First-principles data

HSE06 predicts that an O vacancy near the interface of orthorhombic Hf0.5Zr0.5O2(100) on amorphous SiO2 (3.0 Å into orthorhombic Hf0.5Zr0.5O2 from interface 1, site bonded to 2 Hf + 2 Zr) (remark: one site in one model) has a net spin moment of the cell at charge +1 of 1 μB, a shortest Hf···Hf separation across the vacancy, charge state +1 of 3.56 Å and a largest Hirshfeld-projected spin on any one atom, an Hf atom, charge state +1 of 0.26 μB.
HSE06 gives the C interstitial near the SiO2/4H-SiC(11-20) interface (6.4 Å into the 4H-SiC from interface 1, bonded to 1 C + 2 Si at charge +2, bonded to 1 C + 3 Si at charge -2) (remark: one site in one model) a net spin moment of the cell at charge -1 of 1 μB, a d_min of the C atom (bond to C, q = -1) of 1.412 Å, an intrinsic atomic orbital charge, C atom, q = -1 of -0.70 e and a largest Hirshfeld-projected spin on any one atom, an C atom, charge state -1 of 0.36 μB.